Simulation summary

Within optB88-vdW, the (0001) face of GaRu₃ (P6₃/mmc, No. 194) (thickness t = 10.8 Å) is found to have a density of states within about 0.2 eV of the Fermi level of 1.323 states/eV per atom. titanium disulfide (P6₃/mmc, No. 194) was studied in DFT (LDA) (remark: doubtful), where its density of states within about 0.2 eV of the Fermi level equals 0.330 states/eV per atom. Within DFT-PBEsol, a film with its surfaces parallel to the (110) planes of RhMg (~11 Å thick) is found to have a density of states within about 0.2 eV of the Fermi level of 0.816 states/eV per atom. The (001) surface of Ti3CuAl2 (P2/m) (13.6 Å film) was studied in DFT (LDA), where its density of states within about 0.2 eV of the Fermi level equals 1.256 states/eV per atom and its largest spin moment on one atom equals 0.001 μB. Within PW91, the (100) face of AlIn₆ (C2/m, No. 12) (thickness t = 17.5 Å) is found to have a density of states within about 0.2 eV of the Fermi level of 0.493 states/eV per atom. Within DFT (LDA), EuRh2As2 (I4/mmm) is found to have a density of states within about 0.2 eV of the Fermi level of 0.903 states/eV per atom, a spin polarisation near the Fermi level of 19.93 % and a largest spin moment on one atom of 6.641 μB. Within SCAN, tetragonal tungsten disilicide (I4/mmm, No. 139) is found to have a density of states within about 0.2 eV of the Fermi level of 0.061 states/eV per atom. Within DFT-PBEsol, the (110) face of TaVC₂ (P4/mmm, No. 123) (thickness t = 8.7 Å) is found to have a density of states within about 0.2 eV of the Fermi level of 0.565 states/eV per atom. The (001) surface of rock-salt YAs (Fm-3m) (5.7 Å film) was studied in WC, where its density of states within about 0.2 eV of the Fermi level equals 0.045 states/eV per atom. Within DFT-PBE, the (010) face of TiZrSi₂ (Pmc2₁, No. 26) (thickness t = 10.4 Å) is found to have a density of states within about 0.2 eV of the Fermi level of 0.748 states/eV per atom. Within DFT (r2SCAN), the (110) face of NiCoFe₂ (P4/mmm, No. 123) (thickness t = 8.1 Å) (remark: doubtful: the cells may differ in a second way, such as a distortion that only some of them made, so their differences needn't come from the stated change) is found to have a density of states within about 0.2 eV of the Fermi level of 0.504 states/eV per atom and a spin polarisation near the Fermi level of -51.53 %. Within DFT (r2SCAN), the (0001) surface of ReFe3 (P63/mmc) (8.1 Å film) (remark: doubtful) is found to have a density of states within about 0.2 eV of the Fermi level of 0.958 states/eV per atom, a spin polarisation near the Fermi level of -50.74 % and a largest spin moment on one atom of 2.462 μB.